Computed values

Calculations on a (010)-oriented monoclinic NaO2Br surface [P2_1/c] (17.0 Å slab) with r2SCAN+SOC yield a theoretical Eg of 2.50 eV.
With SevenNet-l3i5 (machine-learned potential), we obtain for a carbon-for-oxygen substitution (next to 2 Mg and 2 Ti) in pseudobrookite-type magnesium dititanate (1 out of 30) a substitution energy of 7.58 eV.
With r2SCAN meta-GGA, we obtain for a (110)-oriented monoclinic Cs2TaF2Br4 surface [C2/m] (6.1 Å slab) a mean nearest-neighbour (NN) spacing of 2.508 angstrom, a slab thickness d between the centres of the outermost atoms of 3.558 angstrom and a minimum interatomic distance of 1.916 angstrom.
Calculations on a cobalt-for-niobium substitution in L12 NbRu3 (1 out of 8) with r2SCAN meta-GGA (remark: doubtful) yield a net magnetic moment of the simulation cell (spin only) of 2.212 μ_B.